Calculated properties

Compound  Symmetry  System  Method  Remark  Stretching force constant between Zn and N (the nearest N) [eV/Å²]  Stretching force constant between Zn and N (the 2nd to 4th nearest N) [eV/Å²]
cubic boron nitride  F4̄3m  Zn substituting for B, +1 charge state with 2 unpaired e⁻  r2SCAN  rough, as its spin state depends on the k-points; sensitive to a small gap between the defect's levels  21.2  14.4